At the r2SCAN+rVV10 level, a-Al0.5Sr0.32Ti0.18O1.43 (remark: a learned potential made the glass) shows a mean Born charge (Al) of 2.66 e, a mean Born charge (O) of -1.96 e, a mean Born charge (Sr) of 2.49 e and a mean Born charge (Ti) of 3.78 e.